First-principles data

r²SCAN run on GaN, substitutional O impurity at the N site complexed with a substitutional Ge impurity at the Ga site (ON–GeGa), charge 0, atom: Ge with 3 N at 1.99 to 2.00 Å, part of the defect finished: Bader charge of Ge (ground state) = 1.09 e
RPBE run on Al at the Σ3 (112)[1-10] symmetric tilt grain boundary in fcc Cu, one solute atom per 0.63 nm² (remark: only its sign in r2SCAN was checked against measurements) finished: Rice-Wang change in the work of separation per solute atom (negative if embrittling) (solute at its most stable site on either fracture surface) = 0.02 eV
r²SCAN run on a-In–Ga–Zn–O with cation ratio In:Ga:Zn = 2:1:3, In atom (bonded to 5 O; 2.97 Å from the defect) at an O vacancy (charge 0; the missing O was bonded to 1 In and 2 Zn; nearest metals In at 1.2 Å, Zn at 2.3 Å, Zn at 2.4 Å, In at 3.0 Å and Zn at 3.1 Å) (remark: such values missed their lab check, which had only other elements; a learned potential made the glass; includes a lasting rearrangement of the glass) finished: quadrupole coupling C_Q of ¹¹⁵In = -255 MHz, field-gradient asymmetry η = 0.44
GGA-PBEsol run on Mg/Sn co-substituted wurtzite AlN with cation-site fractions of 16.7% Mg and 16.7% Sn, zero pressure, one Al₃₂Mg₈Sn₈N₄₈ SQS, single-domain state (remark: not checked against measurements) finished: piezoelectric constant e33 = 1.57 C/m², piezoelectric constant e31 = -0.66 C/m², piezoelectric constant e15 = -0.39 C/m², piezoelectric constant e31,f of a clamped film = -1.19 C/m²